Computed values

Q: What does DD-RSH-CAM (Thomas-Fermi range) give for amorphous InGaZnO4 of low density (5.53 g/cm³) (remark: a learned potential made the glass; this method's gaps are too wide, to judge by measurements; larger cells give narrower gaps)?
A: The theoretical gap with tail states is 4.46 eV.

Q: What does DD-PBE0 give for amorphous indium-silicon oxide with a cation ratio of In:Si = 5:1 (remark: a learned potential made the glass; not checked against measurements; larger cells give narrower gaps)?
A: The theoretical gap with tail states is 3.31 eV.

Q: What does r2SCAN on r2SCAN+rVV10 cells give for hydrogenated amorphous silicon, with 10% H (remark: a learned potential made the glass)?
A: The theoretical gap with tail states is 1.27 eV.

Q: What does DD-PBE0 give for amorphous InGaZnO with metal composition In:Ga:Zn = 2:3:1 in atomic ratio (remark: a learned potential made the glass; larger cells give narrower gaps)?
A: The theoretical gap with tail states is 3.68 eV.

Q: What does hybrid DFT (HSE06) give for amorphous InGaZnO with metal composition In:Ga:Zn = 4:1:1 in atomic ratio (remark: a learned potential made the glass; this method's gaps are too narrow, to judge by measurements; larger cells give narrower gaps)?
A: The theoretical gap with tail states is 2.21 eV.

Task: estimate the DD-PBE0 result for amorphous In-Nb oxide (In:Nb = 5:1) (remark: a learned potential made the glass; not checked against measurements; larger cells give narrower gaps).
Answer: theoretical gap with tail states 3.34 eV

Task: estimate the PBEsol on r2SCAN+rVV10 cells result for amorphous SiO2 of ordinary density, built by bond switching (remark: the glass is a bond-switching model).
Answer: theoretical gap with tail states 5.72 eV

Task: estimate the HISS result for amorphous tin-zinc oxide with a cation ratio of Sn:Zn = 1:2 (remark: a learned potential made the glass; not checked against measurements; larger cells give narrower gaps).
Answer: theoretical gap with tail states 3.30 eV

Q: What does DD-PBE0 give for amorphous In-Si oxide (In:Si = 14:1) (remark: a learned potential made the glass; not checked against measurements; larger cells give narrower gaps)?
A: The theoretical gap with tail states is 2.80 eV.

Task: estimate the r2SCAN+rVV10 result for glassy Si₄O₅N₂ (remark: a learned potential made the glass).
Answer: theoretical gap with tail states 4.60 eV

Q: What does hybrid DFT (HSE06) give for amorphous indium-zinc oxide with a cation ratio of In:Zn = 1:1 (remark: a learned potential made the glass; this method's gaps are too narrow, to judge by measurements; larger cells give narrower gaps)?
A: The theoretical gap with tail states is 1.97 eV.

Task: estimate the DD-PBE0 result for amorphous indium-gallium oxide with a cation ratio of In:Ga = 3:1 (remark: a learned potential made the glass; larger cells give narrower gaps).
Answer: theoretical gap with tail states 3.01 eV

Task: estimate the G0W0 from r2SCAN result for amorphous In-Ga oxide (In:Ga = 1:2) (remark: a learned potential made the glass; larger cells give narrower gaps).
Answer: theoretical gap with tail states 3.40 eV

Task: estimate the DD-RSH-CAM (Thomas-Fermi range) result for amorphous InGaSnO with metal composition In:Ga:Sn = 1:1:1 in atomic ratio (remark: a learned potential made the glass; not checked against measurements; this method's gaps are too wide, to judge by measurements on In-Ga-Zn oxides; larger cells give narrower gaps).
Answer: theoretical gap with tail states 4.10 eV

Q: What does G0W0 from r2SCAN give for amorphous In-Zn oxide (In:Zn = 1:2) (remark: a learned potential made the glass; larger cells give narrower gaps; not converged in some cells)?
A: The theoretical gap with tail states is 2.34 eV.

Q: What does HSE06 on r2SCAN+rVV10 cells give for amorphous SiO2 with one OH group to six Si (remark: the glass is a bond-switching model)?
A: The theoretical gap with tail states is 7.50 eV.

Q: What does DD-PBE0 give for amorphous indium-magnesium oxide with a cation ratio of In:Mg = 5:1 (remark: a learned potential made the glass; not checked against measurements; larger cells give narrower gaps)?
A: The theoretical gap with tail states is 2.87 eV.

Q: What does HSE06 on r2SCAN+rVV10 cells give for glassy Ta₃N₅ (remark: a learned potential made the glass)?
A: The theoretical gap with tail states is 2.33 eV.

Q: What does DD-PBE0 on r2SCAN+rVV10 cells give for hydrogenated amorphous silicon carbonitride (SiCN:H) with 39% H (remark: the glass is a bond-switching model)?
A: The theoretical gap with tail states is 5.89 eV.

Task: estimate the DD-PBE0 result for amorphous indium-antimony oxide with a cation ratio of In:Sb = 5:1 (remark: a learned potential made the glass; not checked against measurements; larger cells give narrower gaps).
Answer: theoretical gap with tail states 2.73 eV

Task: estimate the HSE06 on r2SCAN+rVV10 cells result for glassy ZrO₂ (remark: a learned potential made the glass).
Answer: theoretical gap with tail states 5.17 eV

Q: What does HSE06 on r2SCAN+rVV10 cells give for glassy Sc₂O₃ (remark: a learned potential made the glass)?
A: The theoretical gap with tail states is 5.58 eV.

Q: What does DD-PBE0 give for amorphous In-Ga-Zn oxide (In:Ga:Zn = 2:2:1) (remark: a learned potential made the glass; larger cells give narrower gaps)?
A: The theoretical gap with tail states is 3.48 eV.

Task: estimate the hybrid DFT (HSE06) result for amorphous indium-titanium oxide with a cation ratio of In:Ti = 5:1 (remark: a learned potential made the glass; not checked against measurements; this method's gaps are too narrow, to judge by measurements on In-Ga-Zn oxides; larger cells give narrower gaps).
Answer: theoretical gap with tail states 2.66 eV